tetragonal MoSrO$_{4}$, Sr-site Ce, on 1 of 4 sublattice sites | mTASK | computed widest DOS gap near the Fermi level E$_{F}$: 3.913 eV | computed HOMO-LUMO gap: 0.000 eV
cubic IrLaGe (space group No. 198), (0 0 1) face, thickness t = 6.5 Å | GGA-PBEsol | workfunction: 3.56 eV
RbBrCl2 (space group P63/mmc), Se substituting for Br, 1 in 8 | MACE-MPA-0 (machine-learned potential) | substitutional energy: 0.68 eV
orthorhombic ZnCu$_{2}$Y (space group No. 62), (1 0 0) face, thickness t = 3.4 Å | r²SCAN (remark: doubtful) | DOS near E$_{F}$ (about ±0.2 eV): 0.596 states/eV per atom
orthorhombic SnAg$_{2}$S$_{2}$Te (space group No. 36), (1 0 0) face, thickness t = 18.4 Å | GAM | computed VBM–CBM gap: 1.08 eV
tetragonal Rh$_{5}$Ti$_{4}$Sc (space group No. 123), neutral vacancy on the Ti sublattice (14-fold site), 40-atom supercell, elemental reference states | r2SCAN-L (remark: doubtful: it includes the strain energy of another functional's geometry) | E$_{form}$: 1.43 eV
monoclinic SnHfO$_{4}$ (space group No. 13), (0 1 0) face, thickness t = 11.5 Å | HISS (remark: doubtful: it includes the strain energy of another functional's geometry) | surface energy γ: 1.68 J m-2
La2Se2HF (space group P-6m2) | HSE06 | computed widest DOS gap near the Fermi level E$_{F}$: 2.644 eV | computed HOMO-LUMO gap: 2.644 eV
orthorhombic CrCoMgS$_{4}$ (space group No. 74) | LDA | max. atomic spin moment m$_{s}$: 2.942 μB
monoclinic Zn$_{3}$Hg$_{2}$Se$_{2}$Te$_{3}$ (space group No. 8), neutral Te self-interstitial, 30-atom supercell, elemental reference states | GGA-PBEsol | E$_{form}$: 2.03 eV
ScZr2Au6 (space group C2/m), (010) surface, 23.0 Å film | GGA-PBEsol | DOS near E$_{F}$ (about ±0.2 eV): 0.464 states/eV per atom
tetragonal CrNa$_{3}$O$_{4}$ (space group No. 121), (1 0 0) face, thickness t = 12.5 Å | r²SCAN | workfunction: 3.31 eV
tetragonal PdNb$_{4}$Ta$_{5}$ (space group No. 123) | SevenNet-0 (machine-learned potential) | C$_{44}$: 11.27 GPa | VRH Poisson's ratio: 0.456 | v$_{L}$ (polycrystal): 4.125 km s⁻¹ | v$_{t}$ (polycrystal): 1.171 km s⁻¹ | Debye temperature from elastic wave velocities: 151.8 K
monoclinic Sn$_{2}$NbZrS$_{8}$ (space group No. 6), Sn-site Ga (site 2 of 2), on 1 of 8 sublattice sites | r2SCAN+D3(BJ) (remark: doubtful: a label or description may not fit the structure that was computed) | mean distance between the dopant and its 6 nearest neighbours: 2.838 Å
tetragonal Al$_{2}$TeSe$_{4}$ (space group No. 87), (1 0 1) face, thickness t = 9.7 Å | r2SCAN+D4 | ionization potential: 5.87 eV
rhombohedral Al$_{7}$In$_{6}$ (space group No. 166) | PET-MAD-S 1.6 (machine-learned potential) | formation energy from the elements: 0.11 eV atom⁻¹
trigonal CuPd$_{2}$Mg$_{6}$ (space group No. 164) | vdW-DF3-opt2 | DOS near E$_{F}$ (about ±0.2 eV): 0.361 states/eV per atom
Ta2RuPt (space group I4/mmm), (100) surface, 6.1 Å film | HISS+SOC (remark: doubtful: it includes the strain energy of another functional's geometry) | surface energy γ: 3.24 J m-2
orthorhombic GaInSe$_{3}$ (space group No. 36) | LDA | harmonic mean of the directional hole effective masses: 0.596 m0
tetragonal LaMg$_{2}$Si$_{2}$ (space group No. 123), neutral vacancy on the Si sublattice, 40-atom supercell, elemental reference states | GGA-PBEsol | E$_{form}$: 1.38 eV
monoclinic W$_{2}$Zr$_{13}$Hf$_{3}$P$_{18}$ (space group No. 5), two solute atoms near each other | r²SCAN | unit-cell parameter a: 12.33 Å | unit cell dimension b: 11.13 Å | c-axis length: 10.47 Å | shortest W–W distance: 2.858 Å
orthorhombic Zn$_{2}$PdBa (space group No. 63) | HSE06 | DOS near E$_{F}$ (about ±0.2 eV): 0.395 states/eV per atom
rhombohedral Ga$_{7}$PAs$_{6}$ (space group No. 160) | HSE06 | computed widest DOS gap near the Fermi level E$_{F}$: 1.519 eV | computed HOMO-LUMO gap: 1.519 eV
tetragonal In$_{2}$Ba$_{4}$O (space group No. 141), In-site Zn, on 1 of 8 sublattice sites | r²SCAN | DOS near E$_{F}$ (about ±0.4 eV): 0.428 states/eV per atom